Calculated properties

Task: estimate the DFT (r2SCAN) result for CrO6W in P4/mmm, tetragonal (-3% (001) biaxial strain) (remark: doubtful).
Answer: maximum local spin moment 0.417 μB and strain-induced change in total energy 50.40 meV/atom